Computed values

| Formula | Space group | System | Functional | Remark | Result |
|---|---|---|---|---|---|
| hexagonal Mn2BiTe | P-6m2, no. 187 | - | DFT (r2SCAN) | - | largest atom-resolved magnetic moment 4.27 Bohr magnetons; magnetization 0.00 T; magnitude of the spin polarization at the Fermi level 0.00 %; energy gain of the FM state over the most stable alternative spin configuration -14 meV per magnetic atom |
| orthorhombic AgZn2O(BO3) | Pbca, no. 61 | - | hybrid DFT (HSE06) | - | volume 14 Å^3/atom |
| orthorhombic ScC | Pmmn, no. 59 | - | DFT (r2SCAN) | - | volume 12 Å^3/atom |
| orthorhombic Li2Zn4O5 | Pnnm, no. 58 | - | DFT (r2SCAN) | - | magnetization M 0.0 μB per atom |
| tetragonal Si2B | I41/amd, no. 141 | - | DFT (r2SCAN) | - | magnetization M 0.0 μB per atom |
| tetragonal Cd2NiO4 | P4122, no. 91 | temperature: 600, carriers: holes, doping: 19 | r2SCAN+U | - | AMSET p-type PF_best/PF_worst at 600 K and the optimal doping for the best axis 1.2; p-type zT_max at 600 K for an assumed κ_lat 0.36; DP constant for holes 1.2 eV; clamped-ion permittivity ε∞ used for AMSET transport calculations 8.1; total (electronic + ionic) dielectric constant passed to AMSET 16.4 |
| cubic V6IrSi (210) | Pm-3, no. 200 | - | DFT (r2SCAN) | - | surface energy per unit area 2.8 J/m^2 |
| Rb3LiCl4 | R-3c | element: Li | the Bethe-Salpeter equation for an X-ray absorption spectrum (on r2SCAN's bands) | - | BSE-calculated cross-section σ at the first peak of the lithium K-edge NEXAFS spectrum 7.40 Mb |
| rhombohedral ordered Hf0.5Zr0.5N | R-3m, no. 166 | - | phonons alone in r2SCAN, at 300 K | - | r2SCAN electron mean free path at 300 K 4.3 nm |
| rocksalt YTe | - | - | DFT (PBEsol) | - | shear modulus of elasticity 25 GPa; modulus of elasticity in tension 67 GPa |
| monoclinic Bi7Te | C2/m, no. 12 | no spin | r2SCAN+rVV10 | - | enthalpy of formation 0.0 eV per atom |
| CsCu3S3 | Pm-3n | - | DFT (r2SCAN) | - | energy width ΔE of the transparent range above the lowest plasmon resonance 0.00 eV; hyperbolic bandwidth 0.00 eV; chroma C* 16; color coordinate L* 32; a* value 7; b* (yellowness/blueness) -15 |
| monoclinic BiInS2 (20-1) | P21/m, no. 11 | - | r2SCAN+rVV10 | - | work function Φ 5.0 eV |
| hexagonal KGeAs | P63mc, no. 186 | - | hybrid DFT (HSE06) | - | theoretical electronic band gap 0.9 eV |
| LiSr6Mg23 | Fm-3m | (210) surface | DFT (r2SCAN) | perhaps lowered by a distortion | surface energy per unit area 0.7 J/m^2 |
| orthorhombic RbBaSb | Pnma, no. 62 | - | DFT (r2SCAN) | - | shear modulus of elasticity 6 GPa; modulus of elasticity in tension 16 GPa |